{"compound": "cubic RhAl", "space_group": "Pm-3m", "system": "aluminum vacancy (V_Al)", "method": "r²SCAN + transition-state theory with r²SCAN vibrations", "remark": "this method missed its lab check on diffusion in compounds", "log10 of the defect diffusion coefficient in cm²/s at 300 °C": -20.7}
{"compound": "a-HfO2 with an areal fluorine density of 6.7×10¹⁴ cm⁻²", "system": "reaction Hf* + 4 F* + NH3(g) → Hf vacancy + HfF4(NH3)(g) at a top Hf atom (originally bonded to 5 F and 1 O), 1.19 nm² surface cell", "method": "ωB97M-V//r²SCAN+rVV10", "remark": "not checked against measurements; one patch of a glass that a learned potential made; the surface is metastable, as it has a lower form", "overall reaction energy per atom removed [eV]": 3.38}
{"compound": "gas-phase dissociative ionization e⁻ + B(CH2tBu)Cl2 → BCl2⁺ + CH2tBu + 2 e⁻", "method": "PBE0-D3(BJ)//ωB97X-D3(BJ)", "remark": "not checked against measurements", "0 K thermochemical threshold energy [eV]": 11.69}
{"compound": "excess Mo atom dissolved in fluorosilicate glass (SiOF) at 7% F", "system": "charge 0 e, most stable site in each amorphous cell, cell-averaged", "method": "r²SCAN", "remark": "not checked against measurements; the glass is a bond-switching model; the glass settled further in some cells", "solution energy with respect to elemental bulk Mo [eV]": 4.75, "formation energy with μ_Mo set to the energy of an isolated Mo atom [eV]": -0.86}